Simulation summary

Co3RuGeSi3 [R3] by PBEsol -> c$_{13}$ 155.2 GPa, c$_{33}$ 377.1 GPa, c$_{44}$ 102.7 GPa, max. atomic spin moment m$_s$ 0.282 μ_B, Hill-averaged Poisson ratio 0.299, longitudinal sound velocity v$_l$ (polycrystalline) 6.780 km s⁻¹
Mg$_5$HgS$_4$Te$_2$ [R3, No. 146] by HISS -> c$_{13}$ 35.76 GPa, c$_{33}$ 80.17 GPa, c$_{44}$ 16.01 GPa, Hill-averaged Poisson ratio 0.344, longitudinal sound velocity v$_l$ (polycrystalline) 4.492 km s⁻¹, transverse sound velocity v$_t$ of the polycrystalline aggregate 2.190 km s⁻¹